First-principles data

Q: What does PBE0@PBE give for cubic CSiO4 (F-43m)?
A: The computed E_gap is 8.34 eV.

Task: estimate the PET-MAD-S 1.6 (machine-learned potential) result for monoclinic InGaSnO5 (P2/m) (biaxially strained by -4.5% in the (001) plane, cell otherwise fixed).
Answer: E_strain 67.48 meV atom⁻¹ and mean biaxial stress (tension positive) -20.32 GPa

Task: estimate the PW91 result for D022 TiAl3.
Answer: formation enthalpy -0.40 eV per atom
In the lab, TiAl3 (I4/mmm) shows a formation enthalpy of -142.3 kJ/mol (γ).

Q: What does GFN1-xTB (tight binding) give for orthorhombic GaB5N5P (Amm2)?
A: The mean atomic volume is 11.1 Å3/atom.